DFT results

| formula | space group | system | method | calculated direct gap E_g,dir [eV] |
|---|---|---|---|---|
| KTlTeSe4 | Cm, monoclinic | (001) plane strained biaxially by +0.8% | r²SCAN | 1.135 |
| Al2NP | P3m1, trigonal | ε_biax = +1% in the (0001) plane, all other strains zero | r²SCANh | 0.811 |
| YTeH | P-6m2 | - | DD-RSH-CAM | 2.215 |
| CsRbCaBr4 | I4mm, tetragonal | same cell size and shape as CsRbCaCl4 | HSE06 | 5.900 |